Simulation summary

LDA gives orthorhombic La5Ni2Al intermetallic (Fmmm, orthorhombic) a DOS within ~0.4 eV of EF of 1.103 states/eV per atom.

BEEF-vdW predicts that Fe5Pt2Ni (Pbam) has a DOS within ~0.4 eV of EF of 0.886 states/eV per atom, a degree of spin polarisation around EF of -50.99 % and a maximum atom-resolved spin moment of 2.793 μ_B.

r2SCAN predicts that the Ge_Ga defect in cubic CrIrGa2 intermetallic (Fm-3m, cubic) (1 out of 16) has a DOS within ~0.4 eV of EF of 0.396 states/eV per atom, a degree of spin polarisation around EF of 55.84 %, a total spin magnetic moment of the cell of 27.16 μ_B and a maximum atom-resolved spin moment of 3.425 μ_B.

r2SCAN predicts that ZrVNi4Ga2 (P4/mmm) has a DOS within ~0.4 eV of EF of 0.687 states/eV per atom and an energy of mixing ΔE_mix (reference states: VNi2Ga and ZrNi2Ga, both in space group Fm-3m) of -0.546 meV/atom.

HSE06 gives the Bi_Te defect in rhombohedral palladium monotelluride (PdTe) (R3m, rhombohedral) (16.7% Bi doping) a DOS within ~0.4 eV of EF of 0.287 states/eV per atom.

LDA gives orthorhombic YIrGe (yttrium iridium germanide) (Pnma, orthorhombic) a DOS within ~0.4 eV of EF of 0.440 states/eV per atom.

BEEF-vdW gives the Ge_As defect (next to 3 Mo and 1 Nb) in monoclinic MoNbAs3 (molybdenum niobium arsenide) (C2/m, monoclinic) (1 out of 18) a DOS within ~0.4 eV of EF of 0.504 states/eV per atom.

vdW-DF-cx gives the neutral V_Cu defect (site 2 of 3) in tetragonal Sr2Cu4AsSb3 (P-4m2, tetragonal) (30-atom supercell) a DOS within ~0.4 eV of EF of 0.337 states/eV per atom.

HSE06 predicts that the Bi_Sn defect in tetragonal HfRh6Sn intermetallic (P4/mmm, tetragonal) (1 out of 4) has a DOS within ~0.4 eV of EF of 0.454 states/eV per atom.

r2SCAN gives W substituting for Nb in NbB2 (P-3m1) (1 in 18) a DOS within ~0.4 eV of EF of 0.341 states/eV per atom.

LDA gives the Se_C defect in CaC2-type yttrium dicarbide (1 out of 16) a DOS within ~0.4 eV of EF of 0.247 states/eV per atom.

OFR2 predicts that a neutral Ge interstitial in Ge5Si2C9 (Pm) (32-atom cell) has a DOS within ~0.4 eV of EF of 0.129 states/eV per atom.